[transition-state theory on r²SCAN+rVV10 (no better than guessing on published processes)] bare Mo(110) versus hydroxylated wurtzite ZnO(0001), with 5.6 bridging OH per nm², initial uptake of Mo(CO)6 with no inhibitor, at 10 Pa precursor (remark: this method missed its lab check on sticking probabilities; first steps on ideal surfaces, not a film's selectivity; this approach missed its lab check on selectivity; uptake on Mo(110) may be too high): log10(R_Mo(110)/R_ZnO) for uptake at 150 °C = 3.0